Computed values

At the r²SCAN level, potassium hexaboride in Pm-3m shows a magnetization M of 0.00 μB per atom.
At the GGA-PBEsol level, La₃GaO₆ in R-3 shows a cell volume per atom of 15.5 A^3/atom.
According to r2SCAN+rVV10, Li₃InSn₂ in Cmcm has a cell volume per atom of 21.3 A^3/atom.
According to r2SCAN+DMFT at 600 K with no U on the anions, CrVWO₆ in P4₂nm (double counting: following, bands: r2scan, kelvin: 600, wavelength: 633) has a DMFT-calculated reflectivity R at λ = 633 nm of 22 %, a DMFT absorption coefficient at 633 nm of 12.9 per μm, a photon energy at α = 5 × 10⁴ cm⁻¹ for an insulator in DMFT of 1.2 eV and a DMFT solar absorptance of an insulating film 200 nm thick of 78 %.